Calculated properties

According to r²SCAN+rVV10, triclinic SnF3 (space group P-1, #2) has a calculated smallest direct gap including spin–orbit coupling (SOC) of 3.25 eV.
At the DFT-r2SCAN level, Ag5Hg4P8Cl5 (space group C2/m) shows a calculated smallest direct gap including spin–orbit coupling (SOC) of 1.40 eV.
At the r²SCAN+rVV10 level, CdAl2Te2Se2 (space group P1) shows a calculated smallest direct gap including spin–orbit coupling (SOC) of 2.16 eV.
At the r²SCAN+rVV10 level, WMo3Se2S6 (space group P-6m2) shows a calculated smallest direct gap including spin–orbit coupling (SOC) of 0.89 eV.
At the r²SCAN+rVV10 level, K2ZrI2Cl4 (space group I4/mmm) shows a calculated smallest direct gap including spin–orbit coupling (SOC) of 2.73 eV.
According to r²SCAN+rVV10, rhombohedral KLi2AcI6 (space group R3, #146) has a calculated smallest direct gap including spin–orbit coupling (SOC) of 3.93 eV.
According to DFT-r2SCAN, MgThSe3 (space group Cmcm) has a calculated smallest direct gap including spin–orbit coupling (SOC) of 1.51 eV.
According to r²SCAN+rVV10, triclinic CsBiSn2Br8 (space group P-1, #2) has a calculated smallest direct gap including spin–orbit coupling (SOC) of 1.72 eV.
At the r²SCAN+rVV10 level, Os3H2C8O8S2 (space group C2/c) shows a calculated smallest direct gap including spin–orbit coupling (SOC) of 2.77 eV.
According to DFT-r2SCAN, Ba3CeRe2N8 (space group P-3m1) has a calculated smallest direct gap including spin–orbit coupling (SOC) of 1.39 eV.
According to DFT-r2SCAN, orthorhombic CsWAsO6 (space group Ima2, #46) has a calculated smallest direct gap including spin–orbit coupling (SOC) of 2.92 eV.
According to r²SCAN+rVV10, orthorhombic NbIBr3 (space group Immm, #71) has a calculated smallest direct gap including spin–orbit coupling (SOC) of 0.96 eV.
According to DFT-r2SCAN, trigonal PbPtTiO6 (space group P-31c, #163) has a calculated smallest direct gap including spin–orbit coupling (SOC) of 0.66 eV.
At the r²SCAN+rVV10 level, orthorhombic Sb2Te2S (space group Pnma, #62) shows a calculated smallest direct gap including spin–orbit coupling (SOC) of 0.36 eV.
According to DFT-r2SCAN, monoclinic Th(AsO4)F (space group C2/m, #12) has a calculated smallest direct gap including spin–orbit coupling (SOC) of 5.20 eV.
According to r²SCAN+rVV10, NaPb2ICl4 (space group C2/m) has a calculated smallest direct gap including spin–orbit coupling (SOC) of 2.36 eV.
According to r²SCAN+rVV10, rhombohedral Ac2GeBr2 (space group R-3m, #166) has a calculated smallest direct gap including spin–orbit coupling (SOC) of 0.67 eV.
According to r²SCAN+rVV10, tetragonal CsLiZnTe2 (space group I-4m2, #119) has a calculated smallest direct gap including spin–orbit coupling (SOC) of 1.81 eV.
According to DFT-r2SCAN, orthorhombic Ag2TiSnS4 (space group Pmn21, #31) has a calculated smallest direct gap including spin–orbit coupling (SOC) of 1.34 eV.
According to r²SCAN+rVV10, α-potassium ditelluride has a calculated smallest direct gap including spin–orbit coupling (SOC) of 1.00 eV.
According to DFT-r2SCAN, RbIrPbH6 (space group P3m1) has a calculated smallest direct gap including spin–orbit coupling (SOC) of 2.33 eV.
According to DFT-r2SCAN, La2HfN2Se2 (space group I4/mmm) has a calculated smallest direct gap including spin–orbit coupling (SOC) of 1.04 eV.
At the r²SCAN+rVV10 level, rhombohedral NaBiTeS (space group R3m, #160) shows a calculated smallest direct gap including spin–orbit coupling (SOC) of 0.91 eV.
According to DFT-r2SCAN, Th3PN3 (space group R-3) has a calculated smallest direct gap including spin–orbit coupling (SOC) of 0.75 eV.